Computed values

With r2SCAN, we obtain for hydrogen–vacancy complex (one H in V_O) in low-density amorphous InGaZnO₄ with ρ = 5.53 g/cm³ (H attached to both Ga (1.68 Å) and In (1.92 Å), 2.67 Å from the closest O, charge state q = 0) (remark: a learned potential made the glass) a net charge on H by Bader partitioning of -0.48 e. Calculations on interstitial H at the coherent twin boundary on (10-12) in hexagonal Ru (No. 194) with r2SCAN yield a Bader charge of H at the lowest-energy site in the fault of -0.23 e, a d_NN(H), lowest-energy fault site of 1.912 Å, a Q_Bader(H), far from the fault of -0.23 e, a d_NN(H) far from the fault of 1.926 Å and a V_rel (far from the fault) of 2.1 Å^3. Calculations on Hᵢ in tetragonal RuO₂ (ruthenium oxide) (No. 136) (lowest-energy site, H coordinated by 1 O) with r2SCAN (remark: run without spin, though r2SCAN would give the crystal moments) yield a QTAIM atomic charge q(H) of 0.65 e and a V_Bader(H) of 1.3 Å^3. Calculations on an O vacancy occupied by a single H atom in amorphous In-Ga-Zn-O (In:Ga:Zn = 1:4:1) (H attached to both Ga (1.60 Å) and In (2.06 Å), 2.66 Å from the closest O, charge state q = 0) with r2SCAN (remark: a learned potential made the glass) yield a net charge on H by Bader partitioning of -0.45 e. With r2SCAN, we obtain for the V_O+H complex in a-InGaO with In:Ga = 1:2 (defect charge 0, H bridging two Ga at 1.70 and 1.76 Å, H to nearest O 2.37 Å) (remark: a learned potential made the glass) a net charge on H by Bader partitioning of -0.52 e. Calculations on H trapped at a vacancy in Hf (P63/mmc) (H next to 3 Hf) with r2SCAN yield a QTAIM atomic charge q(H) of -0.73 e and a V_Bader(H) of 8.0 Å^3. Calculations on an added hydrogen atom in amorphous Cu₅₀Zr₅₀ (one structural model, energetically preferred site, distances to Zr: 2.04, 2.08, 2.11, 2.11 Å) with r2SCAN (remark: a learned potential made the glass) yield an atoms-in-molecules (AIM) net charge on the H atom of -0.79 e, a H partial volume (approx.) of 1.7 Å^3, a change in the cell's magnetic moment on adding H of -0.06 μB and a displacement of the most displaced host atom (Zr) of 0.09 Å. With PBEsol, we obtain for cleavage through a sheet of interstitial H in the (0001) plane of hexagonal Co (No. 194) (Γ_H = 6.37 nm⁻² (1 per 3 primitive 2D cells), cell charge q = 0, cut between atomic planes spaced by 1.98 Å, post-cleavage state with H on the geometry-optimized surface) a QTAIM atomic charge q(H) of -0.26 e, a d_min(H-Co) of 1.723 Å, a signed perpendicular distance Δz of H above the outermost atom of the host of 0.97 Å and a local magnetic moment on H of 0.02 μ_B. With r2SCAN, we obtain for interstitial hydrogen diffusion in hexagonal Re (No. 194) (highest saddle point along the three-dimensional migration path, H with 3 Re in its first coordination shell) a QTAIM atomic charge q(H) of -0.38 e and a V_Bader(H) of 2.8 Å^3. Calculations on an added hydrogen atom in amorphous TaN (single-cell value, topmost saddle of the optimal percolation path, neighbors Ta (1.82 Å), Ta (1.83 Å), Ta (1.85 Å)) with r2SCAN (remark: a learned potential made the glass) yield an atoms-in-molecules (AIM) net charge on the H atom of -0.70 e, a H partial volume (approx.) of 1.7 Å^3 and a displacement of the most displaced host atom (Ta) of 0.53 Å. Calculations on H_i defect in amorphous In-Ga-Zn oxide, cation ratio In:Ga:Zn = 1:3:6 (defect charge 0, H bridging two Zn at 1.76 and 1.80 Å, H to nearest O 2.22 Å) with r2SCAN (remark: a learned potential made the glass) yield a net charge on H by Bader partitioning of -0.19 e. With r2SCAN, we obtain for cleavage through a sheet of interstitial H in the (111) plane of cubic Ge (No. 227) (Γ_H = 3.58 nm⁻² (1 per 2 primitive 2D cells), cell charge q = 0, cut between atomic planes spaced by 2.46 Å, post-cleavage state with H on the geometry-optimized surface) a QTAIM atomic charge q(H) of -0.30 e, a d_min(H-Ge) of 1.542 Å, a signed perpendicular distance Δz of H above the outermost atom of the host of 1.49 Å and a local magnetic moment on H of 0.00 μ_B. Calculations on H_i defect in amorphous In-Ga-Zn oxide, cation ratio In:Ga:Zn = 2:1:1 (0 charge state, H–Ga bond length 1.90 Å, shortest H···O distance 2.36 Å) with r2SCAN (remark: a learned potential made the glass) yield a net charge on H by Bader partitioning of -0.10 e. Calculations on hydrogen interstitial (H_i) in amorphous Ga-Zn oxide with Ga:Zn = 1:1 (charge: 0, H–Zn bonds: 1.79 Å, 1.90 Å, 2.21 Å, H to nearest O: 2.42 Å) with r2SCAN (remark: a learned potential made the glass) yield a net charge on H by Bader partitioning of -0.22 e. Calculations on interstitial H at the intrinsic stacking fault on (111) in cubic Rh (No. 225) with r2SCAN yield a Bader charge of H at the lowest-energy site in the fault of -0.13 e, a d_NN(H), lowest-energy fault site of 1.945 Å, a Q_Bader(H), far from the fault of -0.10 e, a d_NN(H) far from the fault of 1.939 Å and a V_rel (far from the fault) of 2.5 Å^3. With r2SCAN, we obtain for interstitial H at the I2 stacking fault on (0001) in hexagonal Os (No. 194) a Bader charge of H at the lowest-energy site in the fault of -0.16 e, a d_NN(H), lowest-energy fault site of 1.987 Å, a Q_Bader(H), far from the fault of -0.19 e, a d_NN(H) far from the fault of 1.951 Å and a V_rel (far from the fault) of 2.1 Å^3.